Simulation summary

Q: What does r²SCAN+rVV10//rev-vdW-DF2 give for the Co(CO)$_3$/Co(0001) adsorption system (remark: the same calculation in rev-vdW-DF2 missed its lab check; a ligand is bound by another atom than usual)?
A: The ΔE$_{form}$ (ref. Co(s), CH$_4$(g), H$_2$O(g), H$_2$(g)) is 4.83 eV.